DFT results

Q: What does RPBE//rev-vdW-DF2 give for N2O* on Rh(111) with C5H5 preadsorbed at 1.9 nm⁻² (1.57 nm² of surface per periodic cell) (remark: the same calculation in rev-vdW-DF2 missed its lab check on clean surfaces; the clean surface's cell may differ in width)?
A: The ΔE_ads relative to the clean surface (positive = weaker adsorption) is -0.10 eV.

Q: What does RPBE//rev-vdW-DF2 give for NH2* on Ir(111) with C5H5 preadsorbed at 1.9 nm⁻² (1.61 nm² of surface per periodic cell) (remark: the same calculation in rev-vdW-DF2 missed its lab check on clean surfaces; the layer rearranges into a lower form than its reference; the clean surface's cell may differ in width)?
A: The ΔE_ads relative to the clean surface (positive = weaker adsorption) is 0.32 eV.

Task: estimate the RPBE//rev-vdW-DF2 result for CH3CHOH adsorbed on Ru(0001) precovered with 1.9 (MeCp) per nm² (1.59 nm² cell) (remark: the same calculation in rev-vdW-DF2 missed its lab check on clean surfaces; the clean surface's cell may differ in width).
Answer: ΔE_ads relative to the clean surface (positive = weaker adsorption) 0.26 eV

Q: What does r2SCAN+rVV10//rev-vdW-DF2 give for SiH3SiH2SiH2 on Co/Si-terminated CoSi(100) with 3.4 preadsorbed CH2CHCH2 per nm² (1.17 nm² of surface per periodic cell) (remark: the same calculation in rev-vdW-DF2 missed its lab check on clean surfaces; the layer rearranges into a higher form than its reference, and a lower one may exist; an adsorbate has partly split; an adsorbed state may be short-lived; the slab's lower magnetic state isn't used)?
A: The ΔE_ads relative to the clean surface (positive = weaker adsorption) is 2.31 eV.

Task: estimate the RPBE//rev-vdW-DF2 result for SiH2Cl on tetragonal MoSi2(112), Si-terminated, precovered with C6H6 (1.8 nm⁻²) (1.65 nm² of surface per periodic cell) (remark: the same calculation in rev-vdW-DF2 missed its lab check on clean surfaces; an adsorbed state may be short-lived; the clean surface's cell may differ in width).
Answer: ΔE_ads relative to the clean surface (positive = weaker adsorption) 0.31 eV

Task: estimate the optB88-vdW//rev-vdW-DF2 result for Al(N(CH3)2)3 adsorbed on Al/Ni-terminated NiAl(110) precovered with 4.3 N(CH3)2 per nm² (1.64 nm² of surface per periodic cell) (remark: the same calculation in rev-vdW-DF2 missed its lab check on clean surfaces; the search may have missed a lower arrangement of the layer; it binds differently on the clean surface).
Answer: ΔE_ads relative to the clean surface (positive = weaker adsorption) 1.80 eV

Task: estimate the r2SCAN+rVV10//rev-vdW-DF2 result for CH3CH(CH3)OH on Mo(110) in the presence of preadsorbed acac (2.3 ligands/nm²) (1.75 nm² cell, acac: acetylacetonate) (remark: the same calculation in rev-vdW-DF2 missed its lab check on clean surfaces; the layer has a lower arrangement that the search missed; the clean surface's cell may differ in width).
Answer: ΔE_ads relative to the clean surface (positive = weaker adsorption) 0.35 eV

Task: estimate the r2SCAN+rVV10//rev-vdW-DF2 result for SiH4 adsorbed on Cl-precovered (9.1 nm⁻²) Si-terminated NbSi2(10-12) (1.53 nm² of surface per periodic cell) (remark: the same calculation in rev-vdW-DF2 missed its lab check on clean surfaces; the surface itself rearranges; an adsorbed state may be short-lived; the layer has a lower arrangement that the search missed; the search may have missed a lower arrangement of the layer; may include a further rebuilding of the surface; it binds differently on the clean surface).
Answer: ΔE_ads relative to the clean surface (positive = weaker adsorption) 0.66 eV

Task: estimate the rev-vdW-DF2 result for SiH2CH3 adsorbed on Si-terminated tetragonal WSi2(112) precovered with 8.0 Cl per nm² (1.24 nm² cell) (remark: this method missed its lab check on clean surfaces; the surface itself rearranges; the layer rearranges into a higher form than its reference, and a lower one may exist; an adsorbed state may be short-lived; the layer has a lower arrangement that the search missed; may include a further rebuilding of the surface).
Answer: ΔE_ads relative to the clean surface (positive = weaker adsorption) 0.72 eV

Q: What does RPBE//rev-vdW-DF2 give for SiH3Cl adsorbed on F-precovered (17.7 nm⁻²) Si-terminated Mo3Si(110) (1.35 nm² of surface per periodic cell) (remark: the same calculation in rev-vdW-DF2 missed its lab check on clean surfaces; the surface itself rearranges; it binds differently on the clean surface)?
A: The ΔE_ads relative to the clean surface (positive = weaker adsorption) is 1.01 eV.

Q: What does r2SCAN+rVV10//rev-vdW-DF2 give for SiH2Cl2 adsorbed on Si-terminated CoSi2(111) precovered with 3.4 acac per nm² (1.49 nm² cell, acac: acetylacetonate) (remark: the same calculation in rev-vdW-DF2 missed its lab check on clean surfaces; the surface itself rearranges; the layer rearranges into a lower form than its reference; an adsorbed state may be short-lived; the layer has a lower arrangement that the search missed; the clean surface's cell may differ in width)?
A: The ΔE_ads relative to the clean surface (positive = weaker adsorption) is 0.12 eV.

Task: estimate the r2SCAN+rVV10//rev-vdW-DF2 result for Si3H8 adsorbed on Si-terminated IrSi(011) (axes b < a < c) precovered with 7.6 Si per nm² (1.57 nm² cell) (remark: the same calculation in rev-vdW-DF2 missed its lab check on clean surfaces; an adsorbed state may be short-lived; it may split as it lands; it binds differently on the clean surface).
Answer: ΔE_ads relative to the clean surface (positive = weaker adsorption) 0.10 eV

Q: What does rev-vdW-DF2 give for SiHI2 adsorbed on the Si-terminated (10-12) face of TaSi2 after preadsorption of 7.9 CH3 species per nm² (1.53 nm² of surface per periodic cell) (remark: this method missed its lab check on clean surfaces; the surface itself rearranges; an adsorbed state may be short-lived; the layer has a lower arrangement that the search missed)?
A: The ΔE_ads relative to the clean surface (positive = weaker adsorption) is 0.52 eV.